Task: estimate the LAK ΔSCF on r²SCAN geometries result for a Zn atom (neighbours O at 1.97, 1.99, 2.27 and 2.29 Å; H at 1.64 Å; nearest metal Ga at 2.87 Å; 1.64 Å from the defect) at interstitial H (charge -1; as H on metal; nearest metals Zn at 1.6 Å, Zn at 1.7 Å, In at 2.9 Å, In at 2.9 Å and Zn at 3.0 Å) in non-crystalline In–Ga–Zn oxide with [In]:[Ga]:[Zn] = 1:1:4 (remark: not checked against measurements; a learned potential made the glass; usually not the lowest form at this charge; without the cell's charged background, about 0.2 eV higher per unit of positive charge).
Answer: core-level Zn 2p binding-energy shift (relative to its element's mean in the defect-free film) 0.18 eV